Calculated properties

Task: estimate the HSE06-D3(BJ)//r2SCAN+rVV10 result for the reaction GeH3Cl(g) → GeH3* + Cl* (dissociative adsorption) at two bonded surface atoms (bare Ge and bare Ge) on H-covered Ge(110) surface, apart from the reacting sites (1.36 nm² surface cell) (remark: r2SCAN+rVV10 missed its lab check on barriers).
Answer: energy barrier measured from the adsorbed state 0.37 eV, energy of the transition state above the separated reactants -0.19 eV, backward reaction barrier 1.98 eV and overall energy barrier (largest rise from any state to a later one) 0.37 eV

Task: estimate the HSE06-D3(BJ)//r2SCAN+rVV10 result for the reaction O-SiHCl2* + H2O → O-SiCl2(OH)* + H2 (co-reactant's ligand exchange; following O-H* + SiHCl3 → O-SiHCl2* + HCl; the grafted Si is bonded to one O of the surface) on (101) surface of α-cristobalite SiO2 with 4.9 Q³ silanols per nm² (1.63 nm² supercell) (remark: r2SCAN+rVV10 missed its lab check on barriers).
Answer: reaction barrier with respect to the adsorbed initial state 1.37 eV, ΔE_TS (vs. separated reactants) 0.67 eV and back-reaction barrier from the surface-bound products 1.83 eV

Q: What does rev-vdW-DF2//r2SCAN+rVV10 give for the etch step (*N)2(*NH)SiF + HF(g) → (*N)(*NH)SiF2 + *NH (HF breaking the Si-N back bond (to *N), with a neighbouring group of the surface as the proton's relay) on amorphous Si3N4 substrate covered with NH2 at 4.3 per nm² and NH at 4.3 per nm² (at the silicon atom that originally has one 1.61 Å Si-F bond and 1.70, 1.78 and 1.82 Å Si-N bonds, losing the 1.82 Å bond, 1.16 nm² per cell) (remark: r2SCAN+rVV10 missed its lab check on barriers; its edge-sharing tetrahedra may be unusually reactive; one patch of a glass that a learned potential made; one site of one small amorphous model; the surface is metastable, as it has a lower form)?
A: The activation energy relative to an intermediate is 1.08 eV, the ΔE_TS vs. isolated reactants is 0.23 eV and the ΔE‡_rev is 2.08 eV.

Task: estimate the r2SCAN+rVV10 result for the etch step (*Ge)(*Si)GeF2 + HF(g) + H2O(g) → (*Si)GeF3 + *GeH + H2O(g) (HF breaking the Ge-Ge back bond, with H2O as the proton's relay; once the site has reacted with 1 HF) on H-terminated Si0.5Ge0.5(100)-(2×1) with one H per dimer atom (the Ge atom with initial neighbours F 1.75 Å, F 1.77 Å, Si 2.39 Å, Ge 2.42 Å, cleaving its 2.42 Å bond, 1.22 nm² slab cell) (remark: this method missed its lab check on barriers; one random arrangement of the alloy).
Answer: activation energy E_a with respect to the adsorbed reactant state 1.73 eV, ΔE_TS vs. isolated reactants 0.70 eV and energy barrier for the back reaction from the adsorbed product complex 1.16 eV

Q: What does HSE06-D3(BJ)//r2SCAN+rVV10 give for the reaction Si3H8(g) → Si3H7* + H* (dissociative adsorption; Si3H7 goes to the Si rest atom and H to the Si adatom) at an adatom and the nearest rest atom (bare Si and bare Si) on clean Si(111)-(2×2) with adatoms (1.54 nm² surface cell) (remark: r2SCAN+rVV10 missed its lab check on barriers; a lower path may exist)?
A: The energy barrier measured from the adsorbed state is 0.64 eV, the energy of the transition state above the separated reactants is -0.11 eV, the backward reaction barrier is 2.51 eV and the overall energy barrier (largest rise from any state to a later one) is 0.64 eV.

Task: estimate the RPBE//r2SCAN+rVV10 result for the reaction H2(g) + CH3* → H* + CH4(g) (exchange with a surface group; the molecule's H atom bonds to the surface group's C atom, and the rest of the molecule stays on the surface) at a surface In atom on InN (10-10) surface, otherwise clean (adjacent N-H group, surface supercell of 1.61 nm²) (remark: not checked against measurements).
Answer: energy barrier measured from the adsorbed state 1.18 eV, energy of the transition state above the separated reactants 1.24 eV, reverse barrier height with respect to the products in their adsorbed state 1.20 eV and ΔE‡_overall, largest rise from any state to a subsequent one, desorption step included 1.24 eV

Task: estimate the r2SCAN+rVV10 result for the reaction CBr4(g) → CBr3* + Br* (dissociative adsorption; CBr3 goes to the In atom and Br to the As atom) at two bonded surface atoms (bare In and bare As) on clean InAs(110) (1.57 nm² cell) (remark: this method missed its lab check on barriers; other bonds change too; the saddle may be that of another motion).
Answer: activation barrier relative to an intermediate 0.80 eV, energy of the transition state above the separated reactants -0.29 eV and reverse barrier relative to an intermediate state 0.97 eV

Task: estimate the r2SCAN+rVV10 result for the reaction OMe* + H* → MeOH (ligand's removal by adsorbed hydrogen; following MeOH → OMe* + H*) on clean Al(111) (1.10 nm² surface cell) (remark: not checked against measurements).
Answer: activation energy E_a 1.14 eV and reverse barrier height with respect to the products in their adsorbed state 0.65 eV

Q: What does rev-vdW-DF2//r2SCAN+rVV10 give for the etch step (*F)2(*O)(*OH)2AlF → the surface without it + AlF3(g) (AlF3 leaving; once the site has reacted with 3 HF) on bare α-Al2O3(1-102) slab (1.22 nm² surface cell) (remark: not checked against measurements; it's only for a move to another site; the saddle may be that of another motion)?
A: The reaction barrier is 1.97 eV and the backward barrier from a reaction intermediate is 2.19 eV.

Q: What does HSE06-D3(BJ)//r2SCAN+rVV10 give for the reaction Cl* + H* → HCl(g) (recombinative desorption) at two bonded surface atoms (Ga-Cl and As-H) on otherwise clean GaAs(111)A-2×2 (1.66 nm² surface cell) (remark: r2SCAN+rVV10 missed its lab check on barriers)?
A: The activation energy E_a is 1.18 eV and the reverse barrier height with respect to the products in their adsorbed state is 0.35 eV.

Q: What does HSE06-D3(BJ)//r2SCAN+rVV10 with a ωB97M-V cluster correction give for the reaction SiH3* → SiH2* + H* (decomposition of an adsorbed fragment; the group's H moves to a surface C atom that is two bonds from its site) at two neighbouring top atoms (C-SiH3 and bare C) on diamond(111) that is otherwise H-covered (0.88 nm² supercell) (remark: r2SCAN+rVV10 missed its lab check on barriers)?
A: The E_a is 0.65 eV and the ΔE‡_rev is 1.11 eV.

Q: What does r2SCAN on r2SCAN+rVV10 geometries give for the reaction Si-H + NH3 → Si-NH2 + H2 of one molecule with one Si-H bond in silicon-rich amorphous SiN:H containing 13 at.% hydrogen (modeled as Si52N56H16) (at one Si–H bond of length 1.48 Å chosen for a low saddle-point energy, with nearest neighbours 1 H and 3 N for the attacked atom and 1 Si for the leaving atom) (remark: barely checked against measurements; the glass is a bond-switching model; other bonds change too; probably about 0.2 eV too low, to judge by coupled cluster on molecules; includes the molecule's move from another atom, where it may react more easily; a higher saddle may lie on the way)?
A: The E_a (from the molecule's lowest state next to the bond) is 1.38 eV.